Calculated properties

1. monoclinic Ag<sub>3</sub>Tl<sub>3</sub>Te<sub>4</sub>Se<sub>2</sub> (C2/m): HSE (remark: doubtful: the reference from which the result counts may be unsound) energy of mixing from AgTlSe2 and AgTlTe2 in the R-3m structure 5.518 meV/atom
2. monoclinic Ag<sub>3</sub>Tl<sub>3</sub>Te<sub>5</sub>Se (Cm): DFT-LDA (remark: doubtful: it includes the strain energy of another functional's geometry) energy of mixing from AgTlSe2 and AgTlTe2 in the R-3m structure 3.193 meV/atom